| crystal | space group | system | theory | remark | average electron effective mass [mₑ] |
|---|---|---|---|---|---|
| demicheleite-(Cl) (BiSCl) | - | - | vdW-DF-C09 | - | 0.99 |
| Bi2VSbO8 | I-4, No. 82 | - | PBEsol | doubtful | 2.76 |
| Mg4VO5 | I4/m | - | rMS-RPBEl | not the ground state | 0.35 |
| BaSn2Te3 | P-3m1, No. 164 | - | mBEEF | - | 0.21 |
| Fr3Y2LuS6 | C2/m, No. 12 | - | HISS | doubtful | 0.42 |
| CdGa2GeO6 | C2/c, No. 15 | - | r²SCAN | - | 0.30 |
| Mo2S2SeTe | Cm, No. 8 | sheet, 2 ML | rev-vdW-DF2 | - | 0.59 |
| Cs5AuAsP | R3m | - | r²SCAN | - | 0.44 |
| Hf2Ni2AlSb | I-42d, No. 122 | - | r²SCAN | - | 0.57 |
| Cs2Sn2Bi2I3Br9 | P1 | - | PBEsol | - | 0.66 |
| Ca2PbI6 | P-31m, No. 162 | sheet, 3 ML | LDA | doubtful | 0.79 |
| Cd4TeS2Se | Cm, No. 8 | - | r²SCAN | - | 0.12 |
| GeI2 | R-3m, No. 166 | sheet, 1-layer-thick film | r2SCAN+rVV10 | - | 0.24 |
| Al2In2PAsSb2 | Amm2, No. 38 | - | r2SCAN+rVV10 | - | 0.13 |
| MgWO4 | C2/c, No. 15 | - | r2SCAN+D3(BJ) | - | 2.25 |
| InSiTe3 | P-31m, No. 162 | sheet, 2 ML | r2SCAN+D3(BJ) | - | 0.29 |